Simulation summary

trigonal Y2Rh3PdIn2 (P3m1), neutral Y_In (next to 6 Rh), 32-atom cell, from the pure elements | r2SCAN+SOC | defect formation energy: -0.31 eV
tetragonal NbAgIn2 (P4/mmm), neutral V_Ag, 32-atom cell, from the pure elements | hybrid DFT (HSE06) (remark: doubtful: it includes the strain energy of another functional's geometry) | defect formation energy: 0.89 eV
triclinic ScSb5Se3Te6 (P1), neutral V_Te (site 1 of 6), 30-atom cell, from the pure elements | DFT (LDA) (remark: doubtful: it includes the strain energy of another functional's geometry) | defect formation energy: 1.72 eV
tetragonal Cd5SSe4 (I-4), neutral Cu_i, 30-atom cell, from the pure elements | DFT (LDA) (remark: doubtful: it includes the strain energy of another functional's geometry) | defect formation energy: 1.55 eV